Calculated properties

fcc copper (100) surface with 7.8 hydrogen atoms per square nanometer, deposited at random sites and annealed, mean of 2 samples, 102 Å² surface cell
functional: PBEsol + Boltzmann transport
remark: the same calculation in r2SCAN missed its lab check; the samples are probably one ordered structure
degree of diffuse electron scattering, 1 - p (0 when purely specular): 0.687
(ρ − ρ_bulk)·d per surface of a thick film: 7.88 μΩ cm nm

bcc W(100) with one adsorbed Ta atom per cell, 161 Å² surface cell
functional: PBEsol + SOC + Boltzmann transport
remark: the same calculation in r2SCAN missed its lab check; the bare face reconstructs in this cell
degree of diffuse electron scattering, 1 - p (0 when purely specular): 0.633
(ρ − ρ_bulk)·d per surface of a thick film: 12.79 μΩ cm nm
diffuse scattering cross-section per defect, σ_diff: 33.8 Å²
Δ(ρt)/nd with nd in nm⁻² (clean surface as reference): 6.82 μΩ cm nm

molybdenum (111) surface (bcc) with one chemisorbed or physisorbed nitrogen atom per cell, 155 Å² surface cell
functional: r2SCAN + Boltzmann transport
remark: this method missed its lab check
degree of diffuse electron scattering, 1 - p (0 when purely specular): 0.897
(ρ − ρ_bulk)·d per surface of a thick film: 10.35 μΩ cm nm
diffuse scattering cross-section per defect, σ_diff: -9.3 Å²
Δ(ρt)/nd with nd in nm⁻² (clean surface as reference): -1.07 μΩ cm nm

Pmmn Cu3Al(100) under a thin melt-quenched SiO2 layer, layer of 39 atoms per nm², mean of 2 samples, 92 Å² surface cell, with the a axis shorter than b
functional: PBEsol + Boltzmann transport
remark: the same calculation in r2SCAN missed its lab check on pure metals; a learned potential made the layer
degree of diffuse electron scattering, 1 - p (0 when purely specular): 0.511
thickness-normalized surface resistivity contribution, Δρ·t per surface, thick film, current-direction average: 8.25 μΩ cm nm
Δρ·d per surface, thick-film limit, I ∥ [001]: 7.69 μΩ cm nm
Δρ·d per surface, thick-film limit, I ∥ [010]: 8.82 μΩ cm nm

Si-terminated C54 TiSi2(010) roughened by 0.5 monolayer of its own atoms on random lattice sites, mean of 2 samples, cut with its top layer 0.72 Å above the next (Ti) layer, 163 Å² surface cell, with a the shortest axis and c the longest
functional: LAK + Boltzmann transport
remark: the same calculation in r2SCAN missed its lab check on pure metals; the bare face reconstructs in this cell
degree of diffuse electron scattering, 1 - p (0 when purely specular): 0.816
thickness-normalized surface resistivity contribution, Δρ·t per surface, thick film, current-direction average: 15.81 μΩ cm nm
Δρ·d per surface, thick-film limit, I ∥ [100]: 14.69 μΩ cm nm
Δρ·d per surface, thick-film limit, I ∥ [001]: 16.98 μΩ cm nm

D022 Al3Ti(112) with one adsorbed C atom per cell, 110 Å² surface cell
functional: r2SCAN + Boltzmann transport
remark: this method missed its lab check on pure metals
degree of diffuse electron scattering, 1 - p (0 when purely specular): 0.895
thickness-normalized surface resistivity contribution, Δρ·t per surface, thick film, current-direction average: 22.60 μΩ cm nm
Δρ·d per surface, thick-film limit, I ∥ [11-1]: 27.98 μΩ cm nm
Δρ·d per surface, thick-film limit, I ∥ [1-10]: 17.23 μΩ cm nm
diffuse scattering cross-section per defect, σ_diff: 22.7 Å²
Δ(ρt)/nd with nd in nm⁻² (clean surface as reference): 5.73 μΩ cm nm

hcp Ru(11-20) with a flat, clean surface, primitive surface cell
functional: r2SCAN + Boltzmann transport
remark: this method missed its lab check
degree of diffuse electron scattering, 1 - p (0 when purely specular): 0.639
thickness-normalized surface resistivity contribution, Δρ·t per surface, thick film, current-direction average: 4.92 μΩ cm nm
Δρ·d per surface, thick-film limit, I ∥ [0001]: 2.64 μΩ cm nm
Δρ·d per surface, thick-film limit, I ∥ [1-100]: 7.20 μΩ cm nm
diffuse scattering fraction 1 - p before relaxation (0 for specular scattering): 0.638
excess resistivity × film thickness per surface, thick-film limit, assuming completely diffuse surface scattering: 7.70 μΩ cm nm

(111) face of face-centered cubic aluminum with a periodic array of hydrogen adatoms (one per primitive surface mesh), primitive surface cell
functional: LAK + Boltzmann transport
remark: the same calculation in r2SCAN missed its lab check; the layer's order was imposed; the layer has no moiré or disorder to scatter from
degree of diffuse electron scattering, 1 - p (0 when purely specular): 0.994
(ρ − ρ_bulk)·d per surface of a thick film: 9.61 μΩ cm nm

bcc Mo(211) capped with a thin melt-quenched Si3N4 layer, layer of 48 atoms per nm², mean of 2 samples, 146 Å² surface cell
functional: PBEsol + Boltzmann transport
remark: the same calculation in r2SCAN missed its lab check; a learned potential made the layer
degree of diffuse electron scattering, 1 - p (0 when purely specular): 0.754
thickness-normalized surface resistivity contribution, Δρ·t per surface, thick film, current-direction average: 8.40 μΩ cm nm
Δρ·d per surface, thick-film limit, I ∥ [1-1-1]: 7.44 μΩ cm nm
Δρ·d per surface, thick-film limit, I ∥ [01-1]: 9.36 μΩ cm nm

Pd/Si-terminated Fe2P-type Pd2Si(0001) with a flat, clean surface, cut with its top layer 1.75 Å above the next (Pd/Si) layer, termination variant 1, 145 Å² surface cell
functional: PBEsol + Boltzmann transport
remark: the same calculation in r2SCAN missed its lab check on pure metals
degree of diffuse electron scattering, 1 - p (0 when purely specular): 0.061
(ρ − ρ_bulk)·d per surface of a thick film: 3.18 μΩ cm nm
diffuse scattering fraction 1 - p before relaxation (0 for specular scattering): 0.100
excess resistivity × film thickness per surface, thick-film limit, assuming completely diffuse surface scattering: 51.79 μΩ cm nm

Al-terminated D023 Al3Zr(110) with a flat, clean surface, primitive surface cell
functional: PBEsol + Boltzmann transport
remark: the same calculation in r2SCAN missed its lab check on pure metals
degree of diffuse electron scattering, 1 - p (0 when purely specular): 0.337
thickness-normalized surface resistivity contribution, Δρ·t per surface, thick film, current-direction average: 17.04 μΩ cm nm
Δρ·d per surface, thick-film limit, I ∥ [1-10]: 12.65 μΩ cm nm
Δρ·d per surface, thick-film limit, I ∥ [001]: 21.51 μΩ cm nm
diffuse scattering fraction 1 - p before relaxation (0 for specular scattering): 0.466
excess resistivity × film thickness per surface, thick-film limit, assuming completely diffuse surface scattering: 50.63 μΩ cm nm

Si-terminated A15 Mo3Si(111) with a flat, clean surface, primitive surface cell
functional: PBEsol + Boltzmann transport
remark: the same calculation in r2SCAN missed its lab check on pure metals
degree of diffuse electron scattering, 1 - p (0 when purely specular): 0.967
(ρ − ρ_bulk)·d per surface of a thick film: 16.47 μΩ cm nm
diffuse scattering fraction 1 - p before relaxation (0 for specular scattering): 0.979
excess resistivity × film thickness per surface, thick-film limit, assuming completely diffuse surface scattering: 17.03 μΩ cm nm